Computed values

Crystal & Space group & Case & Functional & Remark & Result \\
\hline
MgLa2YO & P4/mmm & neutral Mg-on-La antisite, 30-atom cell, from the pure elements & GGA-PBEsol & - & E_form 1.03 eV \\
AlSbSe₄ & C2/m & neutral Sb antisite on the Se site (Sb_Se) (next to 1 Al and 2 Sb), 36-atom supercell, elemental reference states & LDA & doubtful: it includes the strain energy of another functional's geometry & E_form -0.83 eV \\
(110)-oriented Ca₅RhPd₄ surface & P4/mmm & 9.9 Å thick film & rev-vdW-DF2 & - & density of states within about 0.2 eV of the Fermi energy 0.409 states/eV per atom \\
(110)-oriented MnBiO₄ surface & I4₁/amd & 5.1 Å thick film & PBEsol+SOC & doubtful: it includes the strain energy of another functional's geometry & E_surf 0.41 J m-2 \\
Pb₂Sn₂SeTe₃ & C2/m & - & GGA-PBEsol & - & volume per atom 30.9 Å3/atom \\
Cs₃CoH₆ & Fm-3m & neutral vacant H site (Vac_H), 30-atom supercell, elemental reference states & GGA-PBEsol & - & E_form 1.22 eV \\
YAu₃Ga₂ & C2/m & - & TM & - & calculated energy gap 0.00 eV \\
RbCa2Cl5 & Immm & (100) surface, 6.3 Å film & BLYP+D3(BJ) & - & ionization energy 5.86 eV \\
CuAgIn₂Sb₂S₈ & Imm2 & - & r²SCAN & - & calculated energy gap 0.00 eV \\
SrCaInN & Cmcm & (001) surface, 7.4 Å film & HSE & - & density of states within about 0.2 eV of the Fermi energy 0.367 states/eV per atom \\
CoPtCu₂ & P4mm & - & LDA & - & density of states within about 0.2 eV of the Fermi energy 0.702 states/eV per atom; average vF 3.554 10⁵ m/s; spin polarization near the Fermi level -44.86 %; largest on-site spin moment 1.546 μB \\
Ca3Ga2Ge4 & C2/m & In substituting for Ge (next to 1 Ga and 2 Ge), 1 in 12 & optPBE-vdW & doubtful: it includes the strain energy of another functional's geometry & substitution energy E_sub 0.41 eV \\
Cu₂GeSe₃ & Cm & - & GGA-PBEsol & - & unit-cell edge length a 6.767 Å; cell length b 11.66 Å; unit cell dimension c 3.974 Å \\
VWO₅ & C2/c & - & WC & - & density of states within about 0.4 eV of the Fermi energy 0.378 states/eV per atom \\
OsOF₃ & Cmcm & sheet, number of layers: 2 & LDA & doubtful & density of states within about 0.2 eV of the Fermi energy 0.151 states/eV per atom \\
(0001)-oriented Sc₄Co₂Au surface & R-3m & 7.1 Å thick film & MS-B86bl & - & density of states within about 0.2 eV of the Fermi energy 0.801 states/eV per atom \\